When tetragonal RhCo$_{3}$Ni$_{2}$Pt$_{6}$ (No. 139) is calculated with HISS (remark: doubtful: the cell isn't fully relaxed), the net magnetic moment μ is 1.07 μB/atom.

We ran HISS on tetragonal Fe$_{7}$Co$_{3}$PdNi$_{3}$ (No. 99) and found that its net magnetic moment μ is 2.14 μB/atom.

When tetragonal VPd$_{6}$In (No. 123) (pressure: 5 GPa) is calculated with rVV10, the net magnetic moment μ is 0.06 μB/atom.

We ran HSE06 on tetragonal ThMn$_{2}$Si$_{2}$ (No. 139) (parallel (FM) spin order) and found that its net magnetic moment μ is 1.39 μB/atom.

We ran r2SCAN on SmFe₂C₂ (I4/mmm) (+3% (100) biaxial strain, out-of-plane dimension fixed) and found that its net magnetic moment μ is 1.01 μB/atom.

When B2 CoFe (No. 221) ((110) plane strained biaxially by +1.5%) is calculated with HSE06, the net magnetic moment μ is 2.48 μB/atom. Experiment gives unstrained CoFe (CsCl type (B2), Pm-3m) a saturation moment per atom of 2.35 μB (atomically ordered).

When VO (F-43m) is calculated with LDA (remark: not the ground state), the net magnetic moment μ is 0.94 μB/atom.

When tetragonal Ti$_{3}$NbRu$_{3}$Co (No. 99) is calculated with BLYP (remark: doubtful: the run may have ended in a false, metastable or unconverged electronic or spin state), the net magnetic moment μ is 0.00 μB/atom.